* MnFe2Ni [P3m1]: SevenNet-0 (machine-learned potential) lowest q = 0 optical phonon frequency ν_opt (minus sign if imaginary) 116.5 1/cm